| Compound | Space group | System | Method | Remark | Result | observed |
|---|---|---|---|---|---|---|
| Al6BP7 | R3m, #160 | neutral P vacancy defect (Vac_P) (site 4 of 7), 56-atom cell, μi = μi(pure element) | r2SCAN+rVV10 | doubtful: it includes the strain energy of another functional's geometry | formation energy 4.4 eV | - |
| AgFeKF6 | C2, #5 | (100)-oriented surface, t_film = 11.8 Å | DFT-r2SCAN | - | calculated band gap 0.7 eV | - |
| HgAgPS4 | Pc, #7 | neutral P vacancy defect (Vac_P), 28-atom cell, μi = μi(pure element) | PBEsol+D3 | doubtful: it includes the strain energy of another functional's geometry | formation energy 3.7 eV | - |
| Y7Pt2Se2 | Imm2 | (010) surface, 22.6 Å film | DFT-HSE06 | - | calculated band gap 0.0 eV | - |
| Sn4SbP2 | R-3m | - | DFT-PBEsol | - | formation energy 0.0 eV/atom | - |
| ordered Mg0.5Zn0.5O | Pmc21, #26 | - | DFT-HSE06 | - | calculated widest gap near the Fermi level 3.383 eV; calculated gap between filled and empty levels 3.383 eV | Mg0.5Zn0.5O (alloy): band gap = 4.5 eV (film, metastable solid solution) |
| Pd8Au2Te | C2/m | (110) surface, 3.9 Å film | DFT-r2SCAN | - | work function 4.9 eV | - |
| SnGeS2Se2 | P3m1, #156 | Sb substituting for Se (Sb_Se) (next to 3 Ge), site fraction 1/8 | rVV10 | - | calculated gap between filled and empty levels 0.000 eV | - |